DFT results

- CsCl-type ruthenium aluminide, shear strain of +4.5% between the [001] and [110] directions: DFT-LDA lowest q = 0 optical phonon frequency ν_opt (minus sign if imaginary) 294.4 cm-1